## wurtzite AlN in #186, iridium-on-aluminum substitution, M_tot = 3 μ_B at q = -1, M_tot = 2 μ_B at q = -2
HISS results
remark: such values missed their lab check
vertical emission energy if radiative (electron capture at charge -1): 0.78 eV
vertical photoionization energy (electron release from charge -2): 2.72 eV
vertical emission energy if radiative (hole capture at charge -2): 3.90 eV
vertical photoionization energy (hole release from charge -1): 5.84 eV

## initially bare Ir(100), after adsorbing 3.4 N per nm², reaction N(g) → N(surface), 1.18 nm² cell
rev-vdW-DF2//r2SCAN+rVV10 results
remark: r2SCAN+rVV10 missed its lab check; a rebuilt layer, which a real surface needn't reach
mean reaction energy (from zero up to this coverage): -5.44 eV

## (2×1)-reconstructed Si(100) surface with each dimer atom capped by a single H, band of the Si-H stretch of SiH bonded to three Si (4 modes per cell) at the reacting site before the step Si-H* + Mo(NtBu)2(NMe2)2 → Si-Mo(NtBu)2(NMe2)* + HNMe2, 1.2 nm² per periodic cell
DFT-PBEsol results
mean length of the stretching bonds: 1.506 Å

## wurtzite GaN in P63mc, As on N's site next to interstitial N, net spin 0 μB at charge +3 and 1 μB at charge +2
DFT-HSE06 results
remark: it has rearranged away from the named sites; one charge is never the lowest (negative U)
transition level above valence band (+3/+2): 1.58 eV
transition level below conduction band (+3/+2): 1.63 eV

## gas-phase dissociation IrCp(vtms)(CO) → IrCp(vtms) + CO, vtms: vinyltrimethylsilane
r2SCAN-D4//ωB97X-D3(BJ) results
remark: not checked against measurements
bond dissociation energy at 0 K: 2.54 eV

## uncovered (111) face of rhodium, Cl atom (bonded to 3 Rh of the surface) of the adsorbed product of the step WCl5 → WCl4* + Cl*, adsorbate coverage of 1.01 per nm²
r2SCAN+rVV10 results
remark: the product may have lower forms
shortest bond length Cl-Rh (to the surface): 2.43 Å
longest bond length Cl-Rh (to the surface): 2.44 Å
height above the adsorbate-free surface's top heavy atom: 1.9 Å

## regular Hf atom (as a self-trapping site) near the interface of HfO2/SiO2 on Si(001), 0.7 Å into the amorphous SiO2 from interface 2, the first interface of SiO2 with HfO2, at a site bonded to 5 O, Fermi level at the VBM of Si
DFT-HSE06 results
remark: one site in one model; not checked against measurements
formation energy from the neutral site as built (charge 0): 0.00 eV

## amorphous In-Ga-O with In:Ga = 3:1, O atom (bonded to 3 In and 1 Ga; 3.33 Å from the defect) at an O vacancy holding one H (charge -1; as H on metal; the missing O was bonded to 4 In; nearest metals In at 2.0 Å, In at 2.3 Å, In at 2.3 Å, In at 2.3 Å and In at 3.6 Å)
LAK on r2SCAN geometries results
remark: such values missed their lab check; a learned potential made the glass; it may ionize in a larger cell; metals trap two of the electrons, and in HSE06 such forms are almost never as stable as charge +1
quadrupole coupling C_Q of ¹⁷O: -1.69 MHz